Calculated properties

NbPtSi2 [P4/nmm]
functional: PET-OMat-S (machine-learned potential)
remark: without LO-TO splitting
top zone-centre optical mode: 319 cm^-1

B3 beryllium sulphide, (110) plane strained biaxially by -1%
functional: DSH
theoretical Eg^dir: 7.346 eV

NaScCdF6 [P3]
functional: HSE06
theoretical bandgap: 7.42 eV

V8Pd [I4/mmm], at 3 GPa
functional: r²SCAN
volume: 13.2 A^3/atom

ZrTi2VGe2 [P4mm]
functional: HISS
electronic density of states near the Fermi level (within about 0.2 eV): 0.591 states/eV per atom

BeZnS2 [Pmc21]
functional: r²SCAN
theoretical Eg^dir: 3.883 eV

Li4AgCl5 [R3m], ε_[1-100] = +2%, uniaxial
functional: HSE12s
theoretical bandgap: 4.40 eV

Ir3Ru [Pm-3m]
functional: PET-OMat-S (machine-learned potential)
volume: 14.3 A^3/atom